{"compound": "monoclinic ZrO2", "space_group": "P21/c", "system": "Pd on Zr's site, net spin 0 μB at charge 0 and 1 μB at charge -1", "method": "DD-r²SCAN", "remark": "the host also self-traps holes; such barriers missed their lab check, and real ones can be far lower", "classical activation energy for hole capture at charge -1, from the CC diagram [eV]": 0.44, "Marcus hole-capture barrier, q = -1 [eV]": 0.33}
{"compound": "Al1 N2 Ti1", "space_group": "I4_1/amd", "system": "Br_i diffusion, stable site: Br in place of N, N pushed out, slowest path, the [001] direction", "method": "r²SCAN + harmonic transition-state theory", "remark": "not checked against measurements; the small cell strains the interstitial, raising its energy; the small cell strains the saddle, raising its energy; one saddle of the network is mostly a move of host atoms, with an assumed prefactor; a lower path may have been missed; most of the impurity would be trapped at vacancies, so a measured diffusivity would be lower", "log₁₀ D (D in m²/s) at 100 °C": -69.3, "log₁₀ D (D in m²/s) at 400 °C": -41.3, "log₁₀ D (D in m²/s) at 800 °C": -28.4, "Arrhenius activation energy E_a of diffusion at 400 °C [eV]": 4.64, "log10 of the diffusion pre-exponential factor D_0 (m²/s) at 400 °C": -6.6}
{"compound": "reaction Ti(N(CH3)2)4* → Ti(CH3NCH2)(N(CH3)2)3* + H* on Si/Ti-terminated C54-TiSi2(131) (axes a < b < c)", "method": "r²SCAN+rVV10//rev-vdW-DF2", "remark": "the same calculation in rev-vdW-DF2 missed its lab check", "activation energy from the adsorbed reactant [eV]": 1.00, "apparent activation energy relative to the gas-phase reactant [eV]": -2.09}
{"compound": "PdSi", "space_group": "Pnma", "system": "MnP-type structure, axes b < a < c, in tension along [010], other stresses relaxed", "method": "RPBE", "remark": "not checked against measurements; in r2SCAN an instability sets in before the peak", "nominal tensile strain at the stress maximum [%]": 20}
{"compound": "ligand-exchange equilibrium [TaO(OH)4(H2O)]⁻ + C6H6O ⇌ [Ta(C6H5O)(OH)5]⁻ + H2O in water", "system": "ligand, in any protonation state: phenolate", "method": "DLPNO-CCSD(T)/CBS//B3LYP-D4 plus ωB97M-V/SMD solvation with no outer waters", "remark": "not checked against measurements, and ωB97M-V/SMD's mean absolute error on binding constants is 9.3 log units", "log10 equilibrium constant (25 °C)": -1.5}
{"compound": "Ag substituted for one Ti atom 0.2 Å below the TiN(100) surface", "system": "off-site relaxation of Ag", "method": "r²SCAN+rVV10 on rescaled rev-vdW-DF2 geometries", "remark": "the same calculation in rev-vdW-DF2 missed its lab check on pure metals", "substitution energy of Ag for Ti relative to bulk Ag and bulk Ti [eV]": 4.65, "segregation energy ΔE_seg referenced to a like site 4.2 Å beneath the surface (negative values favour this site) [eV]": -2.15}
{"compound": "zinc-blende GaAs", "space_group": "F-43m", "system": "Sn on Ga's site next to a vacancy of Ga, charge -1, spin 1/2, about C1 symmetry, nucleus: As with 4 Ga at 2.45 to 2.48 Å, 4.07 Å from the atom with the most spin, the higher in isotropic coupling's size of 2 such", "method": "HSE06", "remark": "probably depends on the cell's size; sensitive to the k-mesh", "⁷⁵As nuclear quadrupole coupling constant [MHz]": 13.2, "η_EFG": 0.56, "local spin population from Voronoi analysis [electrons]": 0.047, "s-projected spin magnetization within the atom's PAW sphere [electrons]": 0.001, "p-orbital spin population in the atom's PAW sphere [electrons]": 0.028}
{"compound": "2H-MoTe2 (P63/mmc) substitutionally doped with titanium to 5.4×10²⁰ cm⁻³ (4.17% of the molybdenum sites)", "system": "bulk, neutral dopants in a periodic supercell, pristine r2SCAN+rVV10 lattice constants, C2v site symmetry, SOC neglected", "method": "r²SCAN on r²SCAN+rVV10 geometries", "remark": "not checked against measurements; another form is close in energy, and other methods may prefer it; its carriers are neither clearly free nor bound", "dopant-induced CB edge shift (host-core reference) [eV]": 0.032, "spectral weight P_Km(k) of the conduction band edge state [%]": 94, "projection of the CBM state onto Ti [%]": 1.4, "E_c(minority spin) − E_c(majority spin) [eV]": 0.060}